DFT results

PBEsol run on trigonal strontium tin selenide (SrSn2Se3) (space group P-3m1, No. 164) finished: bulk modulus = 52 GPa